Computed values

GFN1-xTB (tight binding) predicts that 4H-Cu (P6₃/mmc) (remark: without LO-TO splitting) has a top optical phonon of 149 cm-1. MACE-MPA-0 (machine-learned potential) gives La2ScGaO6 (P4/mmm) (remark: without LO-TO splitting) a top optical phonon of 736 cm-1.